{"formula": "Al5N5Sc", "sg": "P3m1", "xc": "r²SCAN, from the optical spectrum", "plasma energy of the free electrons [eV]": 2.02}
{"formula": "AlN4Zr6", "sg": "Cmcm", "xc": "r²SCAN, from the optical spectrum", "plasma energy of the free electrons [eV]": 3.04}
{"formula": "pseudobrookite-type trititanium pentaoxide", "xc": "r²SCAN, from the optical spectrum", "plasma energy of the free electrons [eV]": 1.17}
{"formula": "Sr6CaBi2F10", "sg": "I4/mmm", "xc": "r²SCAN, from the optical spectrum", "plasma energy of the free electrons [eV]": 3.49}
{"formula": "CoFe3Pa2", "sg": "R-3m", "xc": "r²SCAN, from the optical spectrum", "plasma energy of the free electrons [eV]": 2.35}
{"formula": "MnHg2In4Pb2", "sg": "P2/m", "case": "wavelength: 633, thickness: 10", "xc": "r²SCAN, from the optical spectrum", "plasma energy of the free electrons [eV]": 4.74}
{"formula": "C16Hf31N16", "sg": "R3m", "case": "wavelength: 633, thickness: 10", "xc": "r²SCAN, from the optical spectrum", "plasma energy of the free electrons [eV]": 5.00}
{"formula": "Nb3SeTe7W", "sg": "R3m", "xc": "r²SCAN, from the optical spectrum", "plasma energy of the free electrons [eV]": 2.20}
{"formula": "Sc5HfTi2N8", "sg": "C2/m", "xc": "r²SCAN, from the optical spectrum", "plasma energy of the free electrons [eV]": 5.35}
{"formula": "BaCuHP", "sg": "P4/nmm", "xc": "r²SCAN+rVV10, from the optical spectrum", "plasma energy of the free electrons [eV]": 3.42}
{"formula": "NOTi6", "sg": "P-31c", "xc": "r²SCAN, from the optical spectrum", "plasma energy of the free electrons [eV]": 2.17}
{"formula": "GeLi4Pd2Te", "sg": "P-4m2", "xc": "r²SCAN+rVV10, from the optical spectrum", "plasma energy of the free electrons [eV]": 4.23}
{"formula": "Al3LaPt", "sg": "I4mm", "xc": "r²SCAN, from the optical spectrum", "plasma energy of the free electrons [eV]": 4.46}
{"formula": "Cu5Li2Zn5", "sg": "P3m1", "xc": "r²SCAN, from the optical spectrum", "plasma energy of the free electrons [eV]": 7.88}
{"formula": "Al4Sr", "sg": "I4/mmm", "xc": "r²SCAN, from the optical spectrum", "plasma energy of the free electrons [eV]": 4.39}
{"formula": "Al20Si4P15", "sg": "Pmma", "xc": "r²SCAN, from the optical spectrum", "plasma energy of the free electrons [eV]": 2.42}
{"formula": "Ga8Ge", "sg": "Fmmm", "xc": "r²SCAN, from the optical spectrum", "plasma energy of the free electrons [eV]": 9.53}
{"formula": "Co3GeSi5", "sg": "P4/nmm", "xc": "r²SCAN, from the optical spectrum", "plasma energy of the free electrons [eV]": 5.73}
{"formula": "Li4CuAl4Si3", "sg": "P-43m", "xc": "r²SCAN, from the optical spectrum", "plasma energy of the free electrons [eV]": 4.64}
{"formula": "MgPdSn", "sg": "F-43m", "case": "wavelength: 633, thickness: 10", "xc": "PBEsol, from the optical spectrum", "plasma energy of the free electrons [eV]": 7.45}
{"formula": "Ca3LaO4", "sg": "I4_132", "xc": "r²SCAN, from the optical spectrum", "plasma energy of the free electrons [eV]": 2.43}
{"formula": "rock-salt InSe", "sg": "Fm-3m", "xc": "r²SCAN+rVV10, from the optical spectrum", "plasma energy of the free electrons [eV]": 6.66}
{"formula": "AcTiO3", "sg": "Pm-3m", "xc": "r²SCAN, from the optical spectrum", "plasma energy of the free electrons [eV]": 3.37}
{"formula": "CN10O6Sc17", "sg": "C2/m", "xc": "r²SCAN, from the optical spectrum", "plasma energy of the free electrons [eV]": 3.86}